PBE predicts that hydrophilite (CaCl₂) has a mean electron mass of 0.97 m_e. r²SCAN predicts that AlBN₂ (space group P4̄m2) (biaxial ε_∥ = -2%, (110) plane) has a mean electron mass of 0.40 m_e. PBEsol gives rock-salt CaO (+0.8% strain applied along the [111] axis) a mean electron mass of 0.55 m_e. As measured, unstrained CaO (phase not stated) has an electron mass of 0.68 m_e (700 to 800 K, polaron, Hall mobility). GLLB-SC predicts that InAlP2 (space group P3m1) (+1.6% biaxial strain in the (0001) plane, other dimensions held) has a mean electron mass of 0.21 m_e. revPBE+D3(BJ) predicts that tetragonal CsAuBr3 perovskite (space group I4/mmm) has a mean electron mass of 0.14 m_e. PBEsol predicts that rutile SnO₂ (biaxial ε_∥ = -0.8%, (001) plane) has a mean electron mass of 0.17 m_e. Experiment gives unstrained SnO2 (P42/mnm) an electron mass of 0.3 m_e (density-of-states). vdW-DF-C09 gives B2NP (space group I-42d) a mean electron mass of 0.34 m_e. LDA gives ordered Ga₀.₅Al₀.₅Sb (space group P4̄m2) (biaxial ε_∥ = -1.2%, (001) plane) a mean electron mass of 0.11 m_e.